Computed values

A freestanding 1.79 nm thick membrane with (100) surface orientation, made of NiSi (Pnma, No. 62) (28 atomic layers, both faces Si-terminated and cut 0.87 Å above the next Ni layer, 300 K, current along [010]) was studied in RPBE on rescaled r²SCAN geometries (remark: not checked against measurements), where its ballistic electrical conductance per unit width with a rigid -0.2 eV shift of the Fermi level equals 12.3 G₀/nm, its ballistic electrical conductance per unit width with a rigid -0.1 eV shift of the Fermi level equals 12.9 G₀/nm, its ballistic electrical conductance per unit width with a rigid +0.1 eV shift of the Fermi level equals 11.3 G₀/nm and its ballistic electrical conductance per unit width with a rigid +0.2 eV shift of the Fermi level equals 10.4 G₀/nm. Within RPBE on rescaled r²SCAN geometries, a freestanding 1.86 nm thick membrane with (111) surface orientation, made of Cu (Fm-3m, No. 225) (9 atomic layers, with 9 H atoms/nm² adsorbed in an ordered layer on the top face, 300 K, current along [10-1]) (remark: not checked against measurements) is found to have a ballistic electrical conductance per unit width with a rigid -0.2 eV shift of the Fermi level of 19.7 G₀/nm, a ballistic electrical conductance per unit width with a rigid -0.1 eV shift of the Fermi level of 19.2 G₀/nm, a ballistic electrical conductance per unit width with a rigid +0.1 eV shift of the Fermi level of 18.2 G₀/nm and a ballistic electrical conductance per unit width with a rigid +0.2 eV shift of the Fermi level of 19.1 G₀/nm.